Ge₂LaMg₂ (I4/mmm) by r2SCAN => ħω_p 4.71 eV, √⟨v_F²⟩ 6.59 ×10⁵ m/s, ρ0λ product 15.4 ×10⁻¹⁶ Ω m², minimum plasma frequency 3.37 eV, largest intraband plasma frequency 6.62 eV, electrical resistivity times electron mean free path (ρ·λ) for transport along the best axis 8.28 ×10⁻¹⁶ Ω m²
GaNiSi (F4̄3m) by r2SCAN => ħω_p 7.73 eV, √⟨v_F²⟩ 10.3 ×10⁵ m/s, ρ0λ product 8.61 ×10⁻¹⁶ Ω m²